GaTiO₃ [Pm3̄m, #221] was studied in revPBE, where its N(E) within ~0.2 eV of EF equals 0.361 states/eV per atom.